DFT results

Compound  Symmetry  System  Theory  Remark  Specific surface energy [J/m2]  lab value
Bh-ordered CoPt(11-20) slab  -  9.4 Å film  GGA-PBEsol  -  2.44  -
LaZn2InAs(100) slab  P4/nmm, #129  7.1 Å film  GGA-PBE  -  0.59  -
NbSiC2(11-20) slab  R3m, #160  9.6 Å film  PET-OMAD-S (machine-learned potential)  -  1.95  -
GeSc2SeTe3  Imm2  (010) surface, 8.8 Å film  GGA-PBE  -  0.30  -
In2AsP  P3m1  (11-20) surface, 6.3 Å film  MACE-MPA-0 (machine-learned potential)  -  0.47  -
W  Im-3m  (111) surface, 3.6 Å film  LDA (VWN)  doubtful: it includes the strain energy of another functional's geometry  3.95  W (Im-3m): mean surface energy = 2.9 J/m² (crystal-vapor)
α-GeTe(11-20) slab  -  10.4 Å film  PW91  doubtful: it includes the strain energy of another functional's geometry  0.27  -
HfZrN  Cmmm  (010) surface, 11.5 Å film  GGA-PBE  -  2.10  -
gamma-TeO2  P212121  (010) surface, 7.7 Å film  GGA-PBE  -  0.27  -
D023 HfAl3(100) slab  -  9.8 Å film  MACE-MPA-0 (machine-learned potential)  -  1.62  -
Ir3Pt(010) slab  Pmmn, #59  7.7 Å film  GGA-PBE  doubtful: it includes the strain energy of another functional's geometry  2.54  -
TiTaRu2(110) slab  P4/mmm, #123  8.8 Å film  LDA  doubtful: it includes the strain energy of another functional's geometry  2.83  -
L12 TiPd3(111) slab  -  8.9 Å film  GGA-PBE  doubtful: it includes the strain energy of another functional's geometry  1.56  -
bcc Fe  Im-3m  (111) surface, 7.2 Å film  EAM (force field)  -  2.65  Fe (bcc, Im-3m): mean surface energy = 2.1 J/m²
CaCdF4(100) slab  Pmmn, #59  7.8 Å film  PBEsol+D3  -  0.86  -
α-Ti(11-20) slab  P63/mmc, #194  4.3 Å film  LDA  -  2.33  Ti (P63/mmc): mean surface energy = 1.7 J/m²
W2MoSi6(001) slab  C222, #21  6.6 Å film  SevenNet-l3i5 (machine-learned potential)  -  1.39  -
L10 NiFe(110) slab  P4/mmm, #123  5.2 Å film  EAM (force field)  -  1.90  -
ordered GaP0.6As0.4(11-20) slab  R3m, #160  7.9 Å film  PET-MAD-S 1.6 (machine-learned potential)  -  0.77  -
Zn2SiO4(010) slab  Pbam, #55  9.4 Å film  rigid-ion Morse (force field)  -  1.62  -
monoclinic ZrO2(010) slab  P21/c, #14  10.5 Å film  GGA-PBE  -  2.20  ZrO2 (monoclinic, P21/c): mean surface energy = 3.4 J/m² (surface enthalpy, anhydrous surface, averaged over facets, calorimetry on nanoparticles)
Al5PAs3Sb(010) slab  Imm2, #44  8.2 Å film  GGA-PBEsol  doubtful: it includes the strain energy of another functional's geometry  0.75  -
rock-salt PbTe(001) slab  -  9.7 Å film  GGA-PBEsol  -  0.27  -
Zn3SSe2(100) slab  Cmc21, #36  11.7 Å film  PBE+D3(BJ)  doubtful: it includes the strain energy of another functional's geometry  0.60  -